Computed values

[r2SCAN] InRhTi2 in #123 (remark: metallic, and in good metals electrons carry most of the heat): bulk over shear modulus = 1.87, longitudinal sound speed = 5.42 km/s, transverse sound speed = 3.03 km/s, mean sound speed = 3.37 km/s, Debye temperature = 390 K, minimum lattice thermal conductivity = 0.96 W/(m K)
[r2SCAN] AgO6RhTe in #163: bulk over shear modulus = 3.88, longitudinal sound speed = 4.39 km/s, transverse sound speed = 1.92 km/s, mean sound speed = 2.17 km/s, Debye temperature = 280 K, minimum lattice thermal conductivity = 0.86 W/(m K)
[r2SCAN] CoSc2Zn in #123 (remark: metallic, and in good metals electrons carry most of the heat): bulk over shear modulus = 1.66, longitudinal sound speed = 5.53 km/s, transverse sound speed = 3.19 km/s, mean sound speed = 3.55 km/s, Debye temperature = 409 K, minimum lattice thermal conductivity = 1.0 W/(m K)
[r2SCAN] FSe2SnSr in #129 (remark: metallic, and in good metals electrons carry most of the heat): bulk over shear modulus = 1.94, longitudinal sound speed = 3.57 km/s, transverse sound speed = 1.97 km/s, mean sound speed = 2.20 km/s, Debye temperature = 226 K, minimum lattice thermal conductivity = 0.50 W/(m K)
[r2SCAN] GeIrRhZn in #216 (remark: metallic, and in good metals electrons carry most of the heat): bulk over shear modulus = 3.91, longitudinal sound speed = 4.78 km/s, transverse sound speed = 2.09 km/s, mean sound speed = 2.36 km/s, Debye temperature = 294 K, minimum lattice thermal conductivity = 0.87 W/(m K)
[r2SCAN] SSnY2 in #166 (remark: metallic, and in good metals electrons carry most of the heat): bulk over shear modulus = 2.54, longitudinal sound speed = 4.36 km/s, transverse sound speed = 2.21 km/s, mean sound speed = 2.48 km/s, Debye temperature = 251 K, minimum lattice thermal conductivity = 0.56 W/(m K)
[r2SCAN] Co2Rh in #12 (remark: metallic, and in good metals electrons carry most of the heat): bulk over shear modulus = 2.45, longitudinal sound speed = 5.67 km/s, transverse sound speed = 2.91 km/s, mean sound speed = 3.26 km/s, Debye temperature = 424 K, minimum lattice thermal conductivity = 1.2 W/(m K)
[r2SCAN+rVV10] Br3GeRb in #160: bulk over shear modulus = 1.54, longitudinal sound speed = 2.60 km/s, transverse sound speed = 1.53 km/s, mean sound speed = 1.70 km/s, Debye temperature = 157 K, minimum lattice thermal conductivity = 0.30 W/(m K)
[r2SCAN] Ir2NbTi5 in #115 (remark: metallic, and in good metals electrons carry most of the heat): bulk over shear modulus = 3.56, longitudinal sound speed = 5.23 km/s, transverse sound speed = 2.36 km/s, mean sound speed = 2.66 km/s, Debye temperature = 316 K, minimum lattice thermal conductivity = 0.88 W/(m K)
[r2SCAN] CuRh4Sn3Sr2 in #115 (remark: metallic, and in good metals electrons carry most of the heat): bulk over shear modulus = 3.18, longitudinal sound speed = 4.28 km/s, transverse sound speed = 2.01 km/s, mean sound speed = 2.27 km/s, Debye temperature = 244 K, minimum lattice thermal conductivity = 0.60 W/(m K)
[r2SCAN] Hf3VFe8 in R3m (remark: metallic, and in good metals electrons carry most of the heat): bulk over shear modulus = 1.65, longitudinal sound speed = 5.19 km/s, transverse sound speed = 3.01 km/s, mean sound speed = 3.34 km/s, Debye temperature = 412 K, minimum lattice thermal conductivity = 1.1 W/(m K)
[r2SCAN+rVV10] ordered Hg0.75Cd0.25Te in #215: bulk over shear modulus = 3.23, longitudinal sound speed = 2.88 km/s, transverse sound speed = 1.35 km/s, mean sound speed = 1.52 km/s, Debye temperature = 138 K, minimum lattice thermal conductivity = 0.29 W/(m K)
[r2SCAN+U] B2CrO6Y in #148: bulk over shear modulus = 2.25, longitudinal sound speed = 8.17 km/s, transverse sound speed = 4.31 km/s, mean sound speed = 4.82 km/s, Debye temperature = 662 K, minimum lattice thermal conductivity = 2.0 W/(m K)
[r2SCAN] Ba4O6Pd in #167: bulk over shear modulus = 2.14, longitudinal sound speed = 4.59 km/s, transverse sound speed = 2.46 km/s, mean sound speed = 2.75 km/s, Debye temperature = 316 K, minimum lattice thermal conductivity = 0.79 W/(m K)
[r2SCAN+rVV10] Ag3CsHo2Te5 in #63: bulk over shear modulus = 1.98, longitudinal sound speed = 3.06 km/s, transverse sound speed = 1.68 km/s, mean sound speed = 1.87 km/s, Debye temperature = 178 K, minimum lattice thermal conductivity = 0.36 W/(m K)
[r2SCAN] ordered SrNi2Ge0.5Si0.5 in #164 (remark: metallic, and in good metals electrons carry most of the heat): bulk over shear modulus = 2.23, longitudinal sound speed = 4.85 km/s, transverse sound speed = 2.57 km/s, mean sound speed = 2.87 km/s, Debye temperature = 322 K, minimum lattice thermal conductivity = 0.79 W/(m K)